HfZr2C2 [Immm] | HSE06 | formation energy from the elements -0.86 eV/atom
BaNaAlF$_6$ [No. 149], at 1.5 GPa | PBEsol | calculated bandgap 6.92 eV